low-density amorphous structure of InGaZnO₄ at 5.53 grams per cubic centimetre, O atom (bonded to 2 In and 1 Ga; 3.97 Å from the defect) at interstitial H (charge +1; as a hydroxyl; nearest metals Ga at 2.4 Å, In at 2.7 Å, Ga at 2.8 Å, Zn at 2.9 Å and In at 3.5 Å) / LAK on r2SCAN geometries (remark: such values missed their lab check; a learned potential made the glass) / C_Q(¹⁷O) 3.83 MHz
amorphous In-Ga-Zn oxide (In:Ga:Zn = 5:1:3), O atom (bonded to 3 In and 1 Zn at 1.97 to 2.20 Å), defect-free, quenched sample 1 / r2SCAN (remark: such values missed their lab check; a learned potential made the glass) / C_Q(¹⁷O) 1.26 MHz / electric field gradient asymmetry parameter 0.76
amorphous multicomponent oxide with In, Ga and Zn cations in a mole ratio of 2:1:1, O atom (bonded to 1 In, 2 Ga and 1 Zn; 2.65 Å from the defect) at interstitial H (charge -1; as H on metal; nearest metals Zn at 1.6 Å, In at 2.1 Å, Ga at 2.7 Å, Zn at 2.8 Å and In at 3.2 Å) / r2SCAN (remark: such values missed their lab check; a learned potential made the glass; usually not the lowest form at this charge; the sign means little, as η is near 1) / C_Q(¹⁷O) -3.29 MHz / electric field gradient asymmetry parameter 0.96
amorphous multicomponent oxide with In, Ga and Zn cations in a mole ratio of 4:2:3, O atom (bonded to 1 In and 2 Ga at 1.86 to 2.18 Å), defect-free, melt-quenched sample 3 / LAK on r2SCAN geometries (remark: such values missed their lab check; a learned potential made the glass) / C_Q(¹⁷O) 4.53 MHz
amorphous ternary oxide containing indium and gallium in a mole ratio of 3 to 1, O atom (bonded to 4 In; 2.88 Å from the defect) at an O vacancy holding two H (charge +2; as one H on metal and a hydroxyl; the missing O was bonded to 1 In and 2 Ga; nearest metals In at 1.8 Å, Ga at 1.8 Å, Ga at 2.7 Å, Ga at 2.9 Å and Ga at 3.5 Å) / r2SCAN (remark: such values missed their lab check; a learned potential made the glass) / C_Q(¹⁷O) 2.48 MHz / electric field gradient asymmetry parameter 0.62
amorphous multicomponent oxide with In, Ga and Zn cations in a mole ratio of 1:3:2, O atom (bonded to 1 In, 1 Ga and 1 Zn; to 1 In, 1 Ga and 2 Zn without the defect; 2.56 Å from the defect) at an O vacancy (charge 0; the missing O was bonded to 2 In, 1 Ga and 1 Zn; nearest metals In at 1.8 Å, In at 1.9 Å, Ga at 2.2 Å, Zn at 2.5 Å and Ga at 3.6 Å) / LAK on r2SCAN geometries (remark: such values missed their lab check; a learned potential made the glass) / C_Q(¹⁷O) 3.26 MHz
amorphous multicomponent oxide with In, Ga and Zn cations in a mole ratio of 1:1:2, O atom (bonded to 4 Zn; 3.31 Å from the defect) at an O vacancy holding one H (charge -1; as H on metal; the missing O was bonded to 2 In and 2 Zn; nearest metals Zn at 1.6 Å, In at 1.9 Å, Zn at 2.3 Å, In at 2.8 Å and Zn at 3.5 Å) / HSE06 on r2SCAN geometries (remark: such values missed their lab check; a learned potential made the glass; metals trap two of the electrons, and in HSE06 such forms are almost never as stable as charge +1) / C_Q(¹⁷O) 1.91 MHz
amorphous multicomponent oxide with In, Ga and Zn cations in a mole ratio of 1:4:1, O atom (bonded to 3 Ga at 1.83 to 2.15 Å), defect-free, melt-quenched sample 2 / r2SCAN with semicore states (remark: such values missed their lab check; a learned potential made the glass) / C_Q(¹⁷O) 4.56 MHz
amorphous multicomponent oxide with In, Ga and Zn cations in a mole ratio of 2:2:1, O atom (bonded to 3 In and 1 Zn; 3.80 Å from the defect) at interstitial H (charge -1; as H on metal; nearest metals Zn at 1.9 Å, In at 1.9 Å, In at 2.1 Å, In at 3.2 Å and In at 3.3 Å) / LAK on r2SCAN geometries (remark: such values missed their lab check; a learned potential made the glass; usually not the lowest form at this charge) / C_Q(¹⁷O) -1.07 MHz